{"compound": "GaAs (F-43m) with Cl on 3.12% of the As sites (6.9×10²⁰ cm⁻³)", "system": "periodic array of neutral dopants, at the undoped r2SCAN lattice, site symmetry mm2, no spin-orbit coupling", "method": "r²SCAN", "remark": "not checked against measurements; one dopant per cell can't show mixed charge states", "number of free carriers per dopant in the host's bands": 0.00}